Computed values

| crystal | space group | theory | result |
|---|---|---|---|
| HfNbSi | P4/nmm | r2SCAN | calculated electronic band gap Eg with SOC included 0.00 eV |
| barium palladium nitride Ba₆PdN₂ | C2/m, #12 | r²SCAN+rVV10 | μ_0M_s 0.018 T; spin polarization at the Fermi level -15 % |
| ordered CaTe₀.₈S₀.₂ | Immm, #71 | r²SCAN+rVV10 | B/G 1.50; longitudinal speed of sound 4.53 km s⁻¹; speed of sound (transverse waves) 2.69 km s⁻¹; mean sound speed 2.98 km s⁻¹; Debye temperature 285 K; minimum lattice thermal conductivity κ_min 0.57 W m⁻¹ K⁻¹ |
| C₆H₆NO₆PZn | P2₁/m, #11 | r²SCAN+rVV10 | pressure coefficient of the band gap dE_g/dP -79.9 meV/GPa; calculated band gap volume deformation potential 1.93 eV; calculated direct band gap deformation potential ∂Eg,dir/∂ln V 1.58 eV; inverse volume compressibility 24.1 GPa |
| iron titanium sulfide FeTi₃S₆ | P3̄1c, #163 | HSE06 | smallest principal electron effective mass 0.70 m_0; largest eigenvalue of the electron effective-mass tensor 1.7 m_0; electron effective mass for density of states calculations 2.1 m_0; effective density of states for electrons at room temperature 7.7e+19 per cm³; effective mass (holes) 1.0 m_0; mh* in the lightest direction 0.90 m_0 |
| ordered RhZn₂Ge₀.₅Si₀.₅ | P6̄m2, #187 | r2SCAN | CIELAB lightness L* 74; CIELAB a* 1; CIELAB yellow-blue coordinate b* -7; C*ab 7 |
| calcium lanthanum telluride CaLa₂Te₃ | P3̄m1, #164 | r²SCAN+rVV10 | mean energy of the filled tellurium 5p states measured from the Fermi level -3.94 eV |
| RbLaMgTe3 | Cmcm | r²SCAN+rVV10 | shortest Mg–Te bond length 2.76 angstrom; shortest La–Te bond length 3.23 angstrom; shortest Rb–Te bond length 3.68 angstrom |